{"compound": "O(2×2)/Ru(0001) surface with hcp-site O at 1/4 ML coverage", "system": "W atom (in F5W; bonded to 5 F, and to O of the surface) of the adsorbed product of the step WF6 → WF5* + F*, coverage 0.99 per nm²", "method": "r2SCAN on r2SCAN+rVV10 geometries", "remark": "the product may have lower forms", "Bader effective charge of tungsten in the ground state [e]": 3.22, "net Bader charge of the core-ionized tungsten atom, core-hole charge included [e]": 2.87, "extra electrons in the adsorbate's Bader volumes with the core hole relative to the ground state (overestimate of charge transfer)": 1.17}
{"compound": "W(110)/m-HfO2(010)/W(110) (+5.6 O/nm²)", "system": "W atom (bonded to 2 O at 1.96 to 2.19 Å and 8 W at 2.71 to 3.31 Å; bonded to the added O; in the electrode's outer plane) at interstitial O (1.3 Å outside the electrode's outer plane) in a stack", "method": "DFT-r2SCAN", "remark": "one small model of the interface", "Bader atomic charge QB(W) in the electronic ground state [e]": 0.73}
{"compound": "W substituted at the Zr position in non-crystalline Ni50Zr50", "system": "mean over sites", "method": "DFT-r2SCAN", "remark": "a learned potential made the glass", "QB(W) [e]": -0.33, "Bader volume of W [Å³]": 20.4, "W magmom [μB]": 0, "distance between W and the closest atom [Å]": 2.47}
{"compound": "hydroxylated α-Al2O3(0001), with 15.3 bridging OH per nm²", "system": "W atom (in Cl3HOW; bonded to O and 3 Cl, and to 3 O of the surface) of the adsorbed product of the step O-WCl4* + H2O → O-WCl3(OH)* + HCl (earlier: WCl5 binds at O-H and loses Cl as HCl), coverage 0.73 per nm²", "method": "r2SCAN on r2SCAN+rVV10 geometries", "remark": "the product may have lower forms", "Bader effective charge of tungsten in the ground state [e]": 2.53, "net Bader charge of the core-ionized tungsten atom, core-hole charge included [e]": 2.32, "ground-state local spin moment of W [μB]": 0.85, "W local spin moment in the core-ionized state [μB]": 0.76, "extra electrons in the adsorbate's Bader volumes with the core hole relative to the ground state (overestimate of charge transfer)": 0.46}
{"compound": "W(110) slab with a p(2×1) array of O adatoms in threefold-coordinated hollows (½ monolayer)", "system": "surface W atom (bonded to O and 10 W, and to O of the adsorbate; 1.1 Å below the adsorbate-free surface's top heavy atom; one of 4 alike) beside reacted RuO4 (split into O2Ru (on W) and 2 × O (on W)), coverage 0.88 per nm²", "method": "r2SCAN on r2SCAN+rVV10 geometries", "remark": "other products may be lower", "Bader effective charge of tungsten in the ground state [e]": 0.80, "net Bader charge of the core-ionized tungsten atom, core-hole charge included [e]": 0.25, "range of initial-state W 4f7/2 core-level shifts among like atoms (max − min) [eV]": 0.23}
{"compound": "W_i in amorphous Ni55W45", "system": "relaxed from the largest voids, mean over sites", "method": "DFT-r2SCAN", "remark": "a learned potential made the glass", "Bader charge of W at its equilibrium site [e]": 0.30, "VB(W), relaxed site [Å³]": 15.1, "local magnetic moment of W in the relaxed position [μB]": 0, "relaxed NN distance around W [Å]": 2.50}
{"compound": "clean Ir(111) surface", "system": "W atom (in C5O5W; bonded to 5 C, and to 3 Ir of the surface) of the adsorbed product of the step W(CO)6 → W(CO)5* + CO*, coverage 0.98 per nm²", "method": "r2SCAN on r2SCAN+rVV10 geometries", "remark": "the product may have lower forms", "Bader effective charge of tungsten in the ground state [e]": 1.50, "net Bader charge of the core-ionized tungsten atom, core-hole charge included [e]": 1.13, "extra electrons in the adsorbate's Bader volumes with the core hole relative to the ground state (overestimate of charge transfer)": 1.02}
{"compound": "Nb2N", "space_group": "P-31m", "system": "W migration by the interstitial mechanism", "method": "DFT-r2SCAN", "QTAIM charge of W in the ground-state configuration [e]": -1.07}
{"compound": "(101)-oriented α-cristobalite SiO2 with a single-silanol surface concentration of 4.9 × 10¹⁴ cm⁻²", "system": "W atom (in F4W; bonded to 4 F, and to 2 O of the surface) of the adsorbed product of the step O-H* + O-WF5* → (O)2WF4* + HF (earlier: WF6 binds at O-H and loses F as HF), coverage 0.61 per nm²", "method": "r2SCAN on r2SCAN+rVV10 geometries", "remark": "the product may have lower forms", "Bader effective charge of tungsten in the ground state [e]": 3.34}
{"compound": "amorphous Al2O3 film with W(110) top and bottom electrodes and 6.2 × 10¹⁴ cm⁻² of extra oxygen", "system": "W atom (bonded to 1 H at 1.76 Å and 10 W at 2.62 to 3.21 Å; bonded to the added H; in the electrode's outer plane) at H on O's site (1.5 Å into the amorphous Al2O3 from the electrode's outer plane) in a stack", "method": "DFT-r2SCAN", "remark": "one small model of the interface; the stack has a lower, rebuilt form; includes a wider rearrangement of the stack; atoms move off their sites", "Bader atomic charge QB(W) in the electronic ground state [e]": 0.23}
{"compound": "cubic nickel disilicide", "space_group": "Fm-3m", "system": "W_Ni", "method": "DFT-r2SCAN", "net Bader charge of tungsten [e]": -0.34, "μ(W) [μB]": 0, "defect relaxation volume [Å³]": 8.5, "shortest tungsten-silicon distance [Å]": 2.43}
{"compound": "aminated m-HfO2(001) with 3.8 bridging NH2/nm² and 3.8 bridging OH/nm²", "system": "W atom (in C6O6W; bonded to 6 C) of reacted W(CO)6 (turned into C6H2NO6W (with NH2 from the slab, on Hf)), coverage 0.95 per nm²", "method": "r2SCAN on r2SCAN+rVV10 geometries", "remark": "the surface is metastable, as it has a lower form; other products may be lower", "Bader effective charge of tungsten in the ground state [e]": 1.57, "net Bader charge of the core-ionized tungsten atom, core-hole charge included [e]": 1.29, "extra electrons in the adsorbate's Bader volumes with the core hole relative to the ground state (overestimate of charge transfer)": 0.16}
{"compound": "MgO(111) (hydroxylated, bridging OH: 13.1 nm⁻²)", "system": "W atom (bonded to 6 F, and to O of the surface) of intact adsorbed WF6, coverage 1.09 per nm²", "method": "r2SCAN on r2SCAN+rVV10 geometries", "remark": "at best metastable, as a reacted form is lower; a bond of the surface opens", "Bader effective charge of tungsten in the ground state [e]": 3.34}